{"compound": "La2YScTe4", "space_group": "P2/m", "method": "r2SCAN+rVV10", "nearest neighbours (Sc–Te) [Å]": 2.98, "nearest neighbours (Y–Te) [Å]": 3.05, "nearest neighbours (La–Te) [Å]": 3.19}